Calculated properties

Zn3S2Se (P3m1), +2% biaxial strain in the (0001) plane, other dimensions held by PBEsol -> E_strained − E_unstrained 7.530 meV/atom, average in-plane stress (tensile positive) 3.236 GPa
SnSi4C5 (R3m), -2.4% uniaxial strain along [1-100], other dimensions held by PET-OMat-S (machine-learned potential) -> E_strained − E_unstrained 8.498 meV/atom, tension-positive uniaxial stress -9.837 GPa
HfZr2NbO8 (P-4m2), -0.75% biaxial strain in the (001) plane by PBE -> E_strained − E_unstrained 2.359 meV/atom, average in-plane stress (tensile positive) -4.199 GPa
Ag2AlInTe4 (I-4), +0.8% biaxial strain in the (001) plane by r2SCAN -> E_strained − E_unstrained 0.533 meV/atom, average in-plane stress (tensile positive) 0.336 GPa
W2MoSi6 (C222), +0.5% biaxial strain in the (001) plane by PBE -> E_strained − E_unstrained 0.901 meV/atom, average in-plane stress (tensile positive) 2.020 GPa
Zn2SSe (P3m1), +1% biaxial strain in the (0001) plane by SevenNet-0 (machine-learned potential) -> E_strained − E_unstrained 1.593 meV/atom, average in-plane stress (tensile positive) 1.154 GPa
TiMoN2 (P-6m2), -2.4% uniaxial strain along [1-100] by PET-OMat-S (machine-learned potential) -> E_strained − E_unstrained 7.791 meV/atom, tension-positive uniaxial stress -10.67 GPa
TiAl (P-6m2), +1.6% biaxial strain in the (11-20) plane, other dimensions held by EAM (force field) -> E_strained − E_unstrained 4.122 meV/atom, average in-plane stress (tensile positive) 2.248 GPa
Sn2S3Se (P3m1), +2% biaxial strain in the (0001) plane by PET-OMat-S+D3(BJ) (machine-learned potential) -> E_strained − E_unstrained 7.030 meV/atom, average in-plane stress (tensile positive) 2.421 GPa
Ga4Al4P7As (P3m1), +0.5% uniaxial strain along [0001] by GFN1-xTB (tight binding) -> E_strained − E_unstrained 0.224 meV/atom, tension-positive uniaxial stress 0.648 GPa
ZrPI, sheet, +1% biaxial strain in its plane by PET-MAD-S 1.6 (machine-learned potential) -> E_strained − E_unstrained 1.987 meV/atom, mean in-plane stress (σ_xx + σ_yy)/2 (negative in compression) 0.701 N/m
β-Li2TiO3 (C2/c), +2% biaxial strain in the (100) plane by PET-MAD-S 1.6 (machine-learned potential) -> E_strained − E_unstrained 4.208 meV/atom, average in-plane stress (tensile positive) 3.647 GPa
HgZnS2 (R3m), -1.6% biaxial strain in the (11-20) plane by Stillinger-Weber (force field) -> E_strained − E_unstrained 4.947 meV/atom, average in-plane stress (tensile positive) -2.255 GPa
MgCdSe2 (R3m), +1% biaxial strain in the (10-10) plane by PBEsol -> E_strained − E_unstrained 1.127 meV/atom, average in-plane stress (tensile positive) 0.676 GPa
CuAu-ordered InGaSb2 (P-4m2), -2% uniaxial strain along [110] by SCAN -> E_strained − E_unstrained 1.898 meV/atom, tension-positive uniaxial stress -0.984 GPa
MoWO6 (P4mm), +1.5% uniaxial strain along [100] by PET-MAD-S 1.6 (machine-learned potential) -> E_strained − E_unstrained 1.991 meV/atom, tension-positive uniaxial stress 3.050 GPa
In5Al3N4P4 (P3m1), +3% biaxial strain in the (0001) plane by PBE -> E_strained − E_unstrained 15.71 meV/atom, average in-plane stress (tensile positive) 4.313 GPa
kalsilite (KAlSiO4) (P63), -1% biaxial strain in the (0001) plane by PBEsol -> E_strained − E_unstrained 1.258 meV/atom, average in-plane stress (tensile positive) -1.211 GPa
Zn3InAlO6 (R3m), +1% uniaxial strain along [0001] by PBEsol -> E_strained − E_unstrained 0.710 meV/atom, tension-positive uniaxial stress 2.007 GPa
SiGe (P3m1), +0.75% uniaxial strain along [0001] by PET-OMat-S (machine-learned potential) -> E_strained − E_unstrained 0.621 meV/atom, tension-positive uniaxial stress 1.188 GPa
GaAl4P5 (Cm), -1% biaxial strain in the (001) plane by PET-OMAD-S+D3(BJ) (machine-learned potential) -> E_strained − E_unstrained 1.785 meV/atom, average in-plane stress (tensile positive) -1.451 GPa
GeSi3 (P2/m), +0.8% biaxial strain in the (001) plane by GFN1-xTB (tight binding) -> E_strained − E_unstrained 1.422 meV/atom, average in-plane stress (tensile positive) 1.262 GPa
AlN (Fm-3m), -1% biaxial strain in the (001) plane by PBEsol+D3(BJ) -> E_strained − E_unstrained 3.202 meV/atom, average in-plane stress (tensile positive) -5.851 GPa
In2AlAsSb2 (Imm2), +3.6% biaxial strain in the (100) plane, other dimensions held by PET-OMAD-S+D3(BJ) (machine-learned potential) -> E_strained − E_unstrained 27.06 meV/atom, average in-plane stress (tensile positive) 3.793 GPa